Computed values

According to r2SCAN, wurtzite-structure CdS (P6₃mc) with an In concentration of 1.2×10²¹ cm⁻³, i.e. 6.25% of the Cd replaced (periodic impurities in the neutral charge state, lattice vectors from r2SCAN+rVV10 before doping) (remark: the same calculation in HSE06 missed its lab check) has a change in the electron optical mass on including SOC (rigid bands of the undoped host filled with as many electrons) of 0.0 %.
At the r2SCAN level, S-substituted AlAs (F-43m, As-site dopant fraction 6.25%, dopant concentration 1.4×10²¹ cm⁻³) (periodic arrangement of neutral dopant atoms, cell size and shape as in the undoped r2SCAN bulk) (remark: the same calculation in HSE06 missed its lab check) shows a change in the electron optical mass on including SOC (rigid bands of the undoped host filled with as many electrons) of 0.0 %.
According to r2SCAN, wurtzite CdS (P63mc) with an I-for-S substitution level of 1.39%, 2.8×10²⁰ per cm³ (periodic impurities in the neutral charge state, lattice vectors from r2SCAN+rVV10 before doping) (remark: the same calculation in HSE06 missed its lab check) has a change in the electron optical mass on including SOC (rigid bands of the undoped host filled with as many electrons) of 0.0 %.
At the r2SCAN level, CdTe (F-43m) with Br on 6.25% of the Te sites (9.0×10²⁰ cm⁻³) (periodic array of neutral dopants, at the undoped r2SCAN+rVV10 lattice) (remark: the same calculation in HSE06 missed its lab check) shows a change in the electron optical mass on including SOC (rigid bands of the undoped host filled with as many electrons) of 1 %.